When the (10-10) surface of Sr4IrO6 [R-3c] is calculated with r2SCAN, the surface energy per unit area is 1.11 J m⁻². We ran HSE06 on orthorhombic Al1 Ge8 Sb1 [Pmn2_1] and found that its theoretical band gap is 0.73 eV. When tetragonal I2 P1 Sb1 Zn4 [I-42m] is calculated with r²SCAN+rVV10, the D_calc is 5.02 g/cc, the ΔE vs. competing phases is 40 meV atom⁻¹ and the cohesive energy is 2.30 eV atom⁻¹. When tetragonal Ba1 Ge1 H1 Rh1 [P4/nmm] is calculated with r2SCAN, the square root of the Fermi-surface average of v_F² is 3.69 10⁵ m/s and the intermediate plasma frequency ω_p normalized to the smallest ω_p is 1.6. We ran r²SCAN+rVV10 on L21 Ni2TaAl and found that its ΔH_f is -0.47 eV atom⁻¹. When trigonal Ag1 N4 Pa3 S2 [P-3m1] is calculated with HSE06, the optical permittivity ε_opt is 8.59, the lowest zone-center optical phonon frequency is 38 cm⁻¹ and the highest Γ-point phonon frequency including LO–TO splitting is 721 cm⁻¹. When tetragonal zinc cyanamide [P4_2/mmc] is calculated with DD-r²SCANH with spin-orbit coupling, the energy by which the lowest direct gap exceeds the band gap with the DD-r2SCANH functional is 0.60 eV. We ran r²SCAN+rVV10 on rhombohedral Pd1 S4 Sn1 [R-3m] and found that its bulk modulus K is 42 GPa. When a (102)-oriented surface of tetragonal Cd2 In1 Na1 S4 [I-42m] is calculated with r2SCAN, the surface energy per unit area is 0.48 J m⁻². When tetragonal Al2 Cd1 Sb4 Sn1 [I-4] (gap: own, wavelength: 365, period: 100, width: 30, height: 150) is calculated with Meep, on r²SCAN+rVV10, the extinction ratio of the wire grid at 365 nm is 56.2 dB and the transmission of the wire grid at 365 nm is 59 %. We ran phonons alone in r²SCAN, at 300 K on rhombohedral B6 Nb1 Ti2 [R-3m] and found that its electron MFP at room temperature (r²SCAN, incl. SOC correction if any) is 18.3 nm and its r2SCAN electron-phonon resistivity at room temperature, SOC-corrected where applicable is 5.77 μΩ-cm. We ran r2SCAN on h-BN-type magnesia and found that its G is 68 GPa and its modulus of elasticity in tension is 175 GPa. Experimentally, MgO (cubic, Fm-3m) has a shear modulus of 130.3 GPa and a Young's modulus of 320 GPa.